Crystal, Case, Functional, Remark, Reaction energy (from the separated reactants to the product) [eV]
"wurtzite-phase ZnO(0001) after fluorination, with 5.6 bridging F per nm²", "etch step *ZnF2 + HCl(g) → *ZnF2-Cl + H (on 1 F), where Cl is shared with Zn (HCl splitting its H-Cl bond), computational cell spanning 1.08 nm² in the surface plane", RPBE//r²SCAN+rVV10, not checked against measurements; other bonds change too; the polar slab has an unscreened field; the product isn't quite the equation's, -0.53